Calculations on Ru solute at the Σ11 (113)/[1-10] symmetrical tilt grain boundary of bcc Mo (one solute atom per 0.99 nm²) with RPBE (remark: the same calculation in r2SCAN missed its lab check) yield an impurity segregation energy from substitutional solution in bulk molybdenum, energetically most favourable site (negative if bound) of -1.00 eV.